First-principles data

1. triclinic C<sub>22</sub>H<sub>12</sub>N<sub>2</sub>O<sub>2</sub>S (P-1), at 4 GPa: PET-OMat-S+D3(BJ) (machine-learned potential) minimum optical phonon frequency ω<sub>min</sub> at the Γ point (imaginary modes negative) 56.78 cm⁻¹
2. orthorhombic ZrSnTe<sub>10</sub> (Amm2), at 6 GPa: rev-vdW-DF2 (remark: doubtful: it relaxed to a cell whose proportions differ from the given one's by over 8%) mean atomic volume 28.5 Å³ per atom
3. tetragonal K<sub>2</sub>MoBr<sub>5</sub>I (I4mm): DFT-r2SCAN theoretical density 3.818 g/cm³, average nearest-neighbor distance ⟨d<sub>NN</sub>⟩ 2.815 angstrom, a-axis lattice constant 7.299 angstrom, c-axis length 11.44 angstrom, avg. NN distance at the K site (12 neighbors) 3.790 angstrom
4. trigonal In<sub>2</sub>Al<sub>4</sub>As<sub>5</sub>P (P3m1): WC mean atomic volume 24.1 Å³ per atom
5. TiAl3-type Pd<sub>3</sub>In (I4/mmm): DFT-HSE06 density of states within about 0.2 eV of the Fermi energy 0.272 states/eV per atom, average Fermi velocity 9.492 10⁵ m/s, shear modulus (VRH average) 46.47 GPa, VRH Young's modulus 126.6 GPa, stiffness matrix element C11 203.5 GPa, stiffness matrix element C12 108.8 GPa
6. tetragonal Au<sub>2</sub>Ag<sub>3</sub> (I4/mmm): DFT-r2SCAN mean atomic volume 17.4 Å³ per atom
7. trigonal VCrN (P-31m): DFT-r2SCAN mean atomic volume 9.9 Å³ per atom
8. SrCaIn2Al2Te8 (P422): DFT-r2SCAN mean atomic volume 34.9 Å³ per atom